First-principles data

Compound & Space group & System & Theory & Remark & Result \\
\hline
FeSbO4 & Cmmm & - & r²SCAN+U and HSE06 & - & electronic permittivity 4.66; ionic permittivity 10.2; refractive index 2.16; birefringence 0.191; reflectance below the gap 0.134; electronic polarisability 8.75 Å³ per formula unit \\
BiTa3(PO4)6 & R3 & - & r2SCAN & without LO-TO splitting & highest zone-center phonon 1259 cm-1 \\
SrAu2F8 & I422 & 300 K & r2SCAN & - & lattice thermal conductivity 1.5 W/(m K); isotopically pure lattice thermal conductivity 1.5 W/(m K); lattice thermal conductivity in 100 nm grains 1.1 W/(m K); lattice thermal diffusivity 0.69 mm²/s; isochoric heat capacity 2.12 MJ/(m³ K); heat capacity weighted anharmonic linewidth percent of frequency 4.3 \\
hexagonal WC & P-6m2 & - & r2SCAN & - & compliances at 0 K (S11 + S12) 1.11 1/TPa; compliances at 0 K (S13) -0.19 1/TPa; compliances at 0 K (S33) 1.08 1/TPa \\
CaYCuTe3 & P2_1/m & electron carriers & HSE06+SOC & - & Seebeck coefficient at 900 K (doping 1e+18 per cm³) -502 μV/K; Seebeck coefficient at 900 K (doping 1e+19 per cm³) -354 μV/K; Seebeck coefficient at 900 K (doping 1e+20 per cm³) -161 μV/K \\
GaAl2VO6 & R3 & - & r²SCAN+U & without LO-TO splitting & highest zone-center phonon 725 cm-1 \\
ordered W0.875Mo0.125 & Im-3m & Mo 3d core level, reference: molybdenum, in space group 229 & r2SCAN & - & binding energy from the Fermi level 227.86 eV; binding energy shift -0.04 eV; initial state part of the shift -0.06 eV; screening part of the shift 0.01 eV \\
Mg2ZnS3 & Cc & at 300 K & r2SCAN & - & frequency below which heat is carried (50%) 53 cm-1; frequency below which heat is carried (90%) 134 cm-1 \\